Simulation summary

Cd4MgSTe4 (Cm); r2SCAN; Mg-site bond distance averaged over the first neighbor shell: 2.445 Å
tetragonal KLiZnS2 (No. 119), at the lattice parameters of RbLiZnS2; PBEsol; calculated lowest direct bandgap: 2.416 eV
hexagonal Hf2ScN (No. 194); r2SCAN; electronic density of states near the Fermi level (within about 0.2 eV): 0.849 states/eV per atom
rhombohedral Zr2Hf2C3N (No. 166); SevenNet-l3i5 (machine-learned potential); wavenumber of the lowest-lying optical phonon at the Brillouin zone centre (negative if imaginary): 81.66 1/cm